Task: estimate the HSE06 result for interstitial H near the interface of nitrided SiO2 on the polar faces of 4H-SiC (3.5 Å into the amorphous SiO2 from interface 1, the Si face, (0001), of 4H-SiC against nitrided SiO2, bonded to 1 C at charge +1, bonded to 1 Si at charge -1) (remark: one site in one model; a metastable level; its depth differs with its charge; this method missed its lab check).
Answer: E(0/-1) − E_V in terms of the 4H-SiC valence band edge 1.28 eV, depth of the 0/-1 charge transition level below the conduction band edge of 4H-SiC 1.86 eV, thermodynamic charge-state transition energy (0/-1) measured from the valence band top of amorphous SiO2 3.81 eV and E_c − E(0/-1), amorphous SiO2 3.67 eV

Task: estimate the RPBE//r2SCAN+rVV10 result for the reaction NH3(g) → N(surface) + 3/2 H2(g) on initially bare Cu(110), after adsorbing 5.6 N per nm² (0.72 nm² cell) (remark: r2SCAN+rVV10 missed its lab check; a rebuilt layer, which a real surface needn't reach).
Answer: ΔE_r averaged over coverage from 0 to this value 1.80 eV

Task: estimate the transition-state theory on r2SCAN+rVV10 with PBEsol's prefactor result for an isolated Cu adatom on Ru(0001) with 25% Sb in the top layer (remark: not checked against measurements; the slab's magnetism may be an artefact; the added element's arrangement is assumed; the prefactor is assumed, and may be tenfold off).
Answer: rate constant k_ex(25 °C) per path for exchange with a surface atom 0.0011 s⁻¹, rate constant k_ex(100 °C) per path for exchange with a surface atom 1.4 s⁻¹, rate constant k_ex(250 °C) per path for exchange with a surface atom 4500 s⁻¹ and rate constant k_ex(400 °C) per path for exchange with a surface atom 400000 s⁻¹

Task: estimate the ωB97M-V//ωB97X-D3(BJ) result for neutral loss of OH on electron ionization of gaseous GeCl3(OH) (products: GeCl3⁺ + OH + 2 e⁻) (remark: not checked against measurements).
Answer: thermodynamic threshold energy at 0 K 12.60 eV

Q: What does PBEsol give for the band of the rock of SiH2 bonded to Ge and Si (mixed with the rock of SiH3 bonded to Si; motion of the slab's own bonds; one mode per cell) at the reacting site after the step Si2H6(g) → Si2H5* + H* (at the two atoms of one dimer (bare Si and bare Ge)) on Si(001)-(2×1):H surface (termination intact outside the sites involved) (A_cell = 2.4 nm²) (remark: not checked against measurements; the product may have lower forms; less sure, as it couples to atoms that were held)?
A: The out-of-plane IR intensity per cell is 1.7 km/mol.

Q: What does r2SCAN give for interstitial Au in monoclinic HfO2 [P21/c] (in its lowest form at each charge) (remark: a doubtful state; not checked against measurements)?
A: The relaxation volume ΔV_rel of the -1 charge state, Fermi energy at the valence band edge is 13.8 Å3, the relaxation volume in charge state -1 with the Fermi level at the conduction band minimum is 13.0 Å3, the dE_f/dε_∥ ((001) biaxial strain, tension positive, charge state -1, E_F = E_VBM) is -185 meV/% and the first derivative of the defect formation energy with respect to tensile strain, [100] uniaxial stress, q = -1, Fermi level pinned at the top of the valence band is -86 meV/%.

Task: estimate the HSE06 result for an Al-site vacancy (V_Al) in theta-Al2O3 (charge +2, spin 3/2, on the Al site with 4 O at a mean 1.77 Å, about C1 symmetry, nucleus: Al with 6 O at 1.85 to 2.00 Å, 1.9 Å from the atom with the most spin, mean of 2 alike) (remark: a lower, rearranged state exists; the state is in doubt; the ground state is unsure; the isotropic part lacks core polarization).
Answer: isotropic component of the aluminum-27 hyperfine interaction -7.89 MHz and b(²⁷Al) = (A_∥ − A_iso)/2 0.40 MHz

Q: What does harmonic transition-state theory on r2SCAN+rVV10//rev-vdW-DF2 give for the reaction Mo((CH3)3CN)2(N(CH3)2)N* → Mo((CH3)3CN)2N* + N(CH3)2* on Mo/N-terminated β-Mo2N(001) (remark: the same calculation in rev-vdW-DF2 missed its lab check on barriers; the program warned about an electronic state)?
A: The log10 of the forward rate constant in s⁻¹ at 200 °C is 5.6, the log10 of the forward rate constant in s⁻¹ at 300 °C is 7.0, the log10 of the forward rate constant in s⁻¹ at 400 °C is 8.0 and the 300 °C reverse rate constant per site at unit coverages, log10(k/s⁻¹) is 10.0.

Q: What does r2SCAN give for Fe on Al's site in wurtzite AlN [P63mc] (charge -1, 4 unpaired electrons)?
A: The Fe off-centering distance d_off is 0.02 Å.

Task: estimate the r2SCAN+rVV10 result for the reaction Si-O + HF → Si-F + H-O of one molecule with one Si-O bond in amorphous organosilicate dielectric (SiCOH) averaging 0.67 methyl groups per silicon atom (simulated as Si27C18O45H54) (for one 1.64 Å Si–O bond selected for low transition-state energy, attacked Si coordinated by 3 O and 1 C, leaving O by 2 Si, Si–O–Si angle 127°) (remark: not checked against measurements; the glass is a bond-switching model).
Answer: pre-reaction complex (PRC) formation energy from the free gas molecule and the empty glass host -0.44 eV

Task: estimate the ωB97M-V//ωB97X-D3(BJ) result for the gas-phase dissociative electron attachment e⁻ + GeCl3(OEt) → GeCl2(OEt)⁻ + Cl (remark: not checked against measurements).
Answer: thermodynamic threshold energy at 0 K 0.31 eV

Q: What does PBEsol ΔSCF on r2SCAN+rVV10 geometries give for a surface Zn atom (bonded to 3 O; 1.7 Å below the adsorbate-free surface's top heavy atom) beside intact adsorbed SiMe3(NHSiMe3) on bare a-InGaZnO4 surface (adsorbed at an areal density of 0.86/nm²) (remark: its lab check passed, but had no case like this; one small patch, and a learned potential made the glass; its calibration, in a metal, may not carry over; a bond of the surface opens)?
A: The binding energy E_b of the zinc 2p3/2 level with respect to the vacuum level of the surface without adsorbates (calibrated to one measured line) is 1027.86 eV.

Q: What does r2SCAN-D4//ωB97X-D3(BJ) give for the gas-phase reaction Ru(EtCp)2 + C6H5OH → Ru(OC6H5)(EtCp) + EtCpH (second reactant: a molecular model of a phenolic hydroxyl; surface modeled: an oxidised carbon mask, or a resist; EtCpH: 1-ethylcyclopentadiene) (remark: not checked against measurements; the saddle lies below the separated products)?
A: The 298 K activation enthalpy for the singlet channel measured from the separated-reactant asymptote is 153.8 kJ mol⁻¹.

Task: estimate the HSE06 result for W at an interstitial site (W_i) in tetragonal GeO2 (remark: the guest may have taken a host atom's site; this charge state isn't settled).
Answer: W–O nearest-neighbour bond length for charge +6 1.78 Å and W–O nearest-neighbour bond length for charge +5 1.84 Å

Q: What does ωB97M-V/SMD//B3LYP-D4 with 12 explicit outer waters give for aqueous [Zr(CH3O3S)(OH)3(H2O)2] (octahedral, singlet, ligand bound by 1 sulfuryl O; ligand, in any protonation state: methanesulfonate)?
A: The sum of IAO charges on the outer-shell water molecules is 0.10 e.

Q: What does r2SCAN+rVV10 give for the reaction Mo(PhEt)2 → C16H19Mo* + H* (by C-H scission, on the surface's metal atoms; Mo(PhEt)2 = bis(ethylbenzene)molybdenum) at a full inhibitor layer of trimethoxy(propyl)silane (bound by Si(nPr)(OMe)3 → SiC5H13O2* + CH3O*; 1.7 per nm²), less one molecule per cell, on TiN (100), bare (slab cell with a surface area of 1.78 nm²) (remark: not checked against measurements; its electronic state is in doubt)?
A: The reaction energy before product desorption, relative to the separated reactants is -1.31 eV.

Q: What does ωB97M-V/SMD//B3LYP-D4 give for HF-assisted hydrolysis of the Ge–Si bond in the SiGe cluster model Ge(SiH3)(OH)2-SiH3 in aqueous solution (1 M etchant, +3 explicit H2O, direct reaction, no adduct formed) (remark: this method missed its lab check; ωB97M-V's barriers for Ge and SiGe are far above those from measured etch rates)?
A: The activation free energy at 25 °C (largest rise from the reactants or any earlier minimum) is 162.3 kJ mol⁻¹, the decadic logarithm of the Eyring–Polanyi rate per bond in s⁻¹ at 25 °C with etchant at 1 mol dm⁻³ is -15.6 and the Eyring log(k_2/M⁻¹ s⁻¹) per bond at 25 °C and infinite dilution is -15.6.

Task: estimate the RPBE//r2SCAN+rVV10 result for the ligand transfer F* + SiHCl(CH3)2 → Cl* + SiHF(CH3)2, which hands Cl to a top Zr atom (originally bonded to 5 F and 3 O) on surface-fluorinated monoclinic ZrO2(-111) (F coverage: 18.0 atoms/nm²) (A = 1.33 nm² per surface cell) (remark: r2SCAN+rVV10 missed its lab check on barriers; a lower path may exist; the starting site has a lower form; the surface is metastable, as it has a lower form).
Answer: reaction barrier with respect to the adsorbed reactant 1.63 eV, energy of the TS referenced to the separated reactants 2.05 eV and E_a,rev (from the adsorbed products) 0.22 eV

Q: What does harmonic transition-state theory on r2SCAN+rVV10//rev-vdW-DF2 give for the process Al(acac)Cl_ad → AlCl_ad + acac_ad on Al3Sc(111) (mixed Al/Sc termination) (acac: acetylacetonate) (remark: the same calculation in rev-vdW-DF2 missed its lab check on barriers; DFT didn't follow the whole path)?
A: The log10 of the forward rate constant in s⁻¹ at 200 °C is 5.0, the log10 of the forward rate constant in s⁻¹ at 300 °C is 6.3, the log10 of the forward rate constant in s⁻¹ at 400 °C is 7.2 and the 300 °C reverse rate constant per site at unit coverages, log10(k/s⁻¹) is 6.2.

Task: estimate the HISS result for a near-interface N dangling bond back-bonded to two Ga and one Al for Si3N4 on polar Al0.25Ga0.75N faces (in Al0.25Ga0.75N at a distance of 1.1 Å from its N-face (000-1) interface with Si3N4 (no. 2), Fermi level at the top of the Al0.25Ga0.75N valence band, taking molecular H2 as the reference) (remark: one site in one model; not checked against measurements).
Answer: E_form(q = 0) with respect to the H-passivated site 2.65 eV and E_form(q = -1) with respect to the H-passivated site 4.63 eV

Task: estimate the r2SCAN result for a C–P defect pair (C_N–P_Si) in β-Si3N4 (most stable configuration of each charge state) (remark: the supercell may bias an open shell's anisotropy; not checked against measurements).
Answer: lowest principal elastic dipole moment at charge +1 and E_F = E_v (positive sign: defect expands the lattice) -6.0 eV, intermediate principal component of the defect elastic dipole in charge state +1, Fermi energy at the valence-band maximum, positive for a defect that expands the host 3.7 eV and P_1 in the +1 charge state for E_F = E_v (elastic dipole principal values ordered P_1 ≥ P_2 ≥ P_3, positive for dilatation of the crystal) 5.8 eV

Q: What does harmonic transition-state theory on rev-vdW-DF2 give for cyclo[C(C)CHCHCHCH]* → CHCHCHCHCC* on Mo(110) (remark: this method missed its lab check on barriers)?
A: The log10 of the forward rate constant in s⁻¹ at 200 °C is 9.1, the log10 of the forward rate constant in s⁻¹ at 300 °C is 9.8, the log10 of the forward rate constant in s⁻¹ at 400 °C is 10.3 and the log10 k_r (s⁻¹) for the reverse reaction at 300 °C is 4.5.

Q: What does r2SCAN give for a B–Mg defect pair (B_Si–Mg_Si) in α-quartz SiO2 [P3221, No. 154] (charge -1, C1 symmetry, local vibrational mode: the 4th highest of 4, in a phonon gap) (remark: may lie within the host's longitudinal optical band)?
A: The fraction of the mode's kinetic energy on a nearby Si atom (larger contribution of 2 such atoms) is 0.28, the fraction of the mode's kinetic energy on an O atom 1.36 Å from the defect's B (larger fraction of 2 such atoms) is 0.23, the mode kinetic energy fraction on the defect B is 0.16, the normalised kinetic energy distribution (KED) weight of the Si atom contributing less to the mode out of 2 nearby is 0.12 and the KE(O)/KE(mode) for O at 1.36 Å from defect B (lower ratio of 2 such atoms) is 0.09.

Q: What does r2SCAN+rVV10 give for the reaction HfCl4 → HfCl3* + Cl* at a full inhibitor layer of butanethiol (bound by BuSH → C4H9S* + ½ H2; 5.4 per nm²), less one molecule per cell, on clean platinum (111) surface (slab cell with a surface area of 1.67 nm²) (remark: the inhibitors move aside, over an unknown barrier)?
A: The QTAIM charge of the reacting Pt atom at the transition state is 0.16 e, the QTAIM charge of the reacting Hf atom at the transition state is 2.31 e and the QTAIM charge of the reacting Cl atom at the transition state is -0.47 e.